Calculated properties

F-43m GaSb host with tin incorporated at 3.12% of the gallium lattice positions (5.5×10²⁰ cm⁻³), dopants: neutral and periodic, lattice: undoped r2SCAN+rVV10, site symmetry: -43m by r2SCAN (remark: not checked against measurements) => average bond length around Sn 2.806 Å, distance of Sn from the ideal lattice position 0.00 Å, mean bond distance between the atom to be replaced and its first neighbours in the perfect host crystal 2.643 Å